Computed values

* Ca2Rh2Al (space group Immm, No. 71): DFT-r2SCAN r2SCAN electron-phonon resistivity at 300 K in the lowest-resistivity direction, including any SOC correction 8.25 μΩ cm
* ordered Na0.25Li0.75NH2 (space group I-4, No. 82): HSE06+D3 volume per atom 8.4 A^3/atom
* beta-Mg2P2O7 (space group C2/m): HSE06, of the electrons alone, at long wavelengths optical birefringence 0.031, real part of the refractive index 1.608 [experiment: Mg2P2O7 (P21/c): refractive index = 1.602]
* VSbO4 (space group Pnna, No. 52): DFT-r2SCAN ion-clamped dielectric constant (r²SCAN) 6.64
* MnIrS4 (space group P21/c, No. 14): DFT-r2SCAN inverse absorption coefficient α⁻¹ at 30.4 nm from time-dependent density functional theory 36.3 nm, inverse absorption coefficient α⁻¹ at 58.4 nm from time-dependent density functional theory 6.6 nm, TDDFT reflectance at 30.4 nm 0.78 %, TDDFT reflectance at 58.4 nm 33.3 %
* MnRh3 (space group Pm-3m, No. 221): DFT-r2SCAN max. atomic moment 3.73 μ_B, spontaneous magnetization 0.00 T, abs(P(EF)) 0.00 %, ferromagnetic stabilization energy relative to the lowest competing magnetic order -131 meV per magnetic atom
* orthorhombic CrVO4: derived from Berry phases for the Born charges (r2SCAN+U) maximum principal-axis Born charge Z* for V 4.81 e
* enargite-type Cu3PS4: an optimally tuned hybrid with spin-orbit coupling computed band gap 2.35 eV
* CaRhBe (space group P4/nmm): linear response in r2SCAN electron-phonon interaction constant λ 0.20
* InGeTe3 (space group P-31m, No. 162): r2SCAN+rVV10, averaged at 300 K average effective mass of holes 0.50 m_0
* CoRhS4 (space group P21/c, No. 14): time-dependent r2SCAN main peak position of the TDDFT energy-loss function 24.0 eV
* SrRu2Zn2B (space group P4/mmm, No. 123): DFT-r2SCAN (remark: the magnetic order is undecided) max. atomic moment 0.25 μ_B, spontaneous magnetization 0.07 T, abs(P(EF)) 33 %, ferromagnetic stabilization energy relative to the lowest competing magnetic order 0.0 meV per magnetic atom
* Mg2HgS3 (space group Cmc21, No. 36): DFT-HSE06 computed band gap 3.02 eV
* In5As3Se3 (space group Pmm2, No. 25): r2SCAN+rVV10 phonon mean free path at 50% cumulative lattice thermal conductivity at 300 K (BTE, r2SCAN) 36.7 nm, isotopically pure average lattice thermal conductivity at 300 K (r2SCAN, BTE) 3.28 W m⁻¹ K⁻¹, τ_4ph⁻¹/τ_tot⁻¹ for heat-carrying modes (r2SCAN-BTE, T = 300 K) 32.6 %
* NaBa3PdO6 (space group R-3c, No. 167): DFT-r2SCAN bulk modulus 91 GPa
* Zr3NbO (space group Pm-3m, No. 221): DFT-r2SCAN mass density 7.03 g/cm^3, formation energy ΔEcp relative to the most competing phases 96 meV atom⁻¹, cohesive energy (E_coh) 6.39 eV/atom, electronic density of states at the Fermi level N(EF) 0.54 per eV per atom
* ordered W0.875Mo0.125Se2 (space group P-6m2, No. 187): r2SCAN+rVV10 G-modulus 38 GPa, Young's modulus 91 GPa
* SrAu2O4 (space group I41/a): r2SCAN0 (remark: without LO-TO splitting) highest Γ-point phonon frequency 689 1/cm
* Hf6Fe16Si7 (space group Fm-3m, No. 225): DFT-r2SCAN formation enthalpy -0.41 eV/atom
* η2-CuAl (space group C2/m, No. 12), (31-2) surface plane: DFT-r2SCAN γ_surf 1.43 J/m^2
* ordered In0.75Al1.25O3 (space group Ia-3d, No. 230): DFT-r2SCAN net magnetization 0.00 Bohr magnetons per atom
* CuGeAsS (space group Pmn21, No. 31): DFT-r2SCAN formation enthalpy -0.26 eV/atom
* AgSbCl4 (space group C2/c, No. 15): DFT-HSE06 computed band gap 3.42 eV
* CaYAlO4 (space group I4mm, No. 107), (100) surface plane: DFT-r2SCAN ionisation energy 4.99 eV